DFT results

monoclinic ZrTiSn2Te8 [P2/m, no. 10] by r2SCAN+rVV10 → density of electronic states g(E) within roughly 0.4 eV on either side of the Fermi level 0.469 states/eV per atom
hexagonal Mo3ReS8 [P-6m2, no. 187], pressure: 1.5 GPa by DFT-LDA → density of electronic states g(E) within roughly 0.4 eV on either side of the Fermi level 0.253 states/eV per atom
WMoSe6 [Cmmm] by r2SCAN meta-GGA → density of electronic states g(E) within roughly 0.4 eV on either side of the Fermi level 0.721 states/eV per atom
Fe2Mo [P63/mmc] by DFT (PBE) (remark: doubtful) → density of electronic states g(E) within roughly 0.4 eV on either side of the Fermi level 1.158 states/eV per atom, spin polarization around the Fermi energy 11.39 %, largest local magnetic moment (spin contribution) 1.340 Bohr magnetons
monoclinic Ta2CN [Cm, no. 8] by r2SCAN meta-GGA → density of electronic states g(E) within roughly 0.4 eV on either side of the Fermi level 0.493 states/eV per atom, energy relative to the Imm2 ordering with 62% unlike pairs -1.480 meV/atom
trigonal HfNbAlC [P-3m1, no. 164], P-3m1 ordered phase, 0% dissimilar pairs by PW91 → density of electronic states g(E) within roughly 0.4 eV on either side of the Fermi level 0.355 states/eV per atom
orthorhombic Hf2Ag [Cmmm, no. 65] by MS2 → density of electronic states g(E) within roughly 0.4 eV on either side of the Fermi level 1.190 states/eV per atom
antiperovskite Mn3PdN [Pm-3m], no spin by DFT (PBEsol) → density of electronic states g(E) within roughly 0.4 eV on either side of the Fermi level 1.342 states/eV per atom, energy relative to the FM-initialized state 63.09 meV per Mn atom